Computed values

r²SCAN+rVV10 run on brownmillerite-type In2Sr2O5 (remark: or more) finished: hole mass in the heaviest direction = 50 mₑ
DFT (r2SCAN) run on Ba3SiO5 [I4/mcm] (remark: or more) finished: hole mass in the heaviest direction = 50 mₑ
DFT (r2SCAN) run on ZnDyAsO [P4/nmm] finished: hole mass in the heaviest direction = 1.81 mₑ, holes' distance to the next band at their edge = 0.66 eV, holes' least distance to the next band, among the states near their edge = 0.00 eV, distance from the holes' edge to the other spin's = 0.00 eV
r²SCAN+rVV10 run on InSbSe [Pnma] finished: hole mass in the heaviest direction = 0.83 mₑ, holes' distance to the next band at their edge = 0.30 eV, holes' least distance to the next band, among the states near their edge = 0.06 eV, distance from the holes' edge to the other spin's = 0.00 eV
a calculation of effective masses (r²SCAN on HSE06's structure, without spin-orbit coupling) run on In2Ba3O6 [I4/mmm] (remark: or more) finished: hole mass in the heaviest direction = 50 mₑ
DFT (r2SCAN) run on Bi7Ca12Ge12SbO48 [R-3] finished: hole mass in the heaviest direction = 25.07 mₑ, holes' distance to the next band at their edge = 0.53 eV, holes' least distance to the next band, among the states near their edge = 0.53 eV, distance from the holes' edge to the other spin's = 0.00 eV
DFT (r2SCAN) run on Ga2GeTe [I-42d] finished: hole mass in the heaviest direction = 0.37 mₑ, holes' distance to the next band at their edge = 0.00 eV, holes' least distance to the next band, among the states near their edge = 0.00 eV, distance from the holes' edge to the other spin's = 0.00 eV
DFT (r2SCAN) run on ordered Ag2GeTe0.25SeS1.75 [P1] finished: hole mass in the heaviest direction = 2.19 mₑ, holes' distance to the next band at their edge = 0.17 eV, holes' least distance to the next band, among the states near their edge = 0.02 eV, distance from the holes' edge to the other spin's = 0.00 eV
DFT (r2SCAN) run on SnTi3O8 [Immm] finished: hole mass in the heaviest direction = 2.64 mₑ, holes' distance to the next band at their edge = 0.56 eV, holes' least distance to the next band, among the states near their edge = 0.51 eV, distance from the holes' edge to the other spin's = 0.00 eV
DFT (r2SCAN) run on ordered Ge0.125Si0.875 [P-43m] finished: hole mass in the heaviest direction = 0.31 mₑ, holes' distance to the next band at their edge = 0.00 eV, holes' least distance to the next band, among the states near their edge = 0.00 eV, distance from the holes' edge to the other spin's = 0.00 eV
DFT (r2SCAN) run on TbH2Br [R-3m] (remark: or more) finished: hole mass in the heaviest direction = 50 mₑ
DFT (r2SCAN) run on MgZn4S5 [P3m1] (remark: or more) finished: hole mass in the heaviest direction = 50 mₑ
DFT (r2SCAN) run on ordered In0.5Ga1.5O3 [Cm] (remark: or more) finished: hole mass in the heaviest direction = 50 mₑ
DFT (r2SCAN) run on Sr16Ge16O47S [I4/mmm] finished: hole mass in the heaviest direction = 2.78 mₑ, holes' distance to the next band at their edge = 0.00 eV, holes' least distance to the next band, among the states near their edge = 0.00 eV, distance from the holes' edge to the other spin's = 0.00 eV
DFT (r2SCAN) run on Cu4CdZnSi2S8 [P-42m] finished: hole mass in the heaviest direction = 1.15 mₑ, holes' distance to the next band at their edge = 0.00 eV, holes' least distance to the next band, among the states near their edge = 0.00 eV, distance from the holes' edge to the other spin's = 0.00 eV
r²SCAN+rVV10 run on GaCd2CuTe4 [I-42m] finished: hole mass in the heaviest direction = 0.62 mₑ, holes' distance to the next band at their edge = 0.00 eV, holes' least distance to the next band, among the states near their edge = 0.00 eV, distance from the holes' edge to the other spin's = 0.00 eV
r²SCAN+rVV10 run on KHg(NO3)Cl2 [P63/mmc] (remark: or more) finished: hole mass in the heaviest direction = 50 mₑ
r²SCAN+rVV10 run on AlGeO3 [P-31m] finished: hole mass in the heaviest direction = 1.90 mₑ, holes' distance to the next band at their edge = 0.81 eV, holes' least distance to the next band, among the states near their edge = 0.71 eV, distance from the holes' edge to the other spin's = 0.00 eV
DFT (r2SCAN) run on CuAlP2S6 [R3] (remark: or more) finished: hole mass in the heaviest direction = 50 mₑ
r²SCAN+rVV10 run on Sr2Cu2CoO2S2 [I4/mmm] (remark: or more) finished: hole mass in the heaviest direction = 50 mₑ
DFT (r2SCAN) run on spinel ZnGa2O4 [Fd-3m] finished: hole mass in the heaviest direction = 2.07 mₑ, holes' distance to the next band at their edge = 0.37 eV, holes' least distance to the next band, among the states near their edge = 0.00 eV, distance from the holes' edge to the other spin's = 0.00 eV
r²SCAN+rVV10 run on layered perovskite ZnK2F4 (remark: or more) finished: hole mass in the heaviest direction = 50 mₑ
r²SCAN+rVV10 run on V3Ca2O8 [C2/m] (remark: or more) finished: hole mass in the heaviest direction = 50 mₑ
r²SCAN+rVV10 run on ordered ZnTe0.75S0.25 [Pmm2] finished: hole mass in the heaviest direction = 38.53 mₑ, holes' distance to the next band at their edge = 0.61 eV, holes' least distance to the next band, among the states near their edge = 0.15 eV, distance from the holes' edge to the other spin's = 0.00 eV